Simulation summary

Formula & Space group & Method & Incompressibility [GPa] \\
\hline
NaAlF4 & Cmcm & r²SCAN & 74 \\